Calculated properties

At the HSE06 hybrid DFT level, a Sn substitutional on Y (SnY) in Y₂O₃ glass (mean value for the sites sampled) (remark: this method failed its lab check; a learned potential made the glass) shows a transition level ε(+1/0) measured from the VBM of 3.67 eV, a transition level ε(+1/0) measured down from the CBM of 1.49 eV, a transition level ε(0/−1) measured from the VBM of 2.60 eV, a transition level ε(0/−1) measured down from the CBM of 2.56 eV, a transition level ε(+1/−1) measured from the VBM of 3.13 eV and a transition level ε(+1/−1) measured down from the CBM of 2.02 eV.